PET-OMat-S (machine-learned potential) gives the V_Te[0] defect (site 2 of 2) in Zn5S3Te2 (space group Cm) (pure-element reservoirs, 30-atom supercell) a formation energy E_f of 2.2 eV.

optPBE-vdW gives Fe4Si7Ge (space group Imm2) (remark: doubtful: the gap is so narrow that the bands may be inverted) an average electron effective mass of 1.10 m0.